We ran two-component LDA on Cs1 Cu3 Se2 (#15) and found that its defect-free positron lifetime τ<sub>bulk</sub> is 283 ps.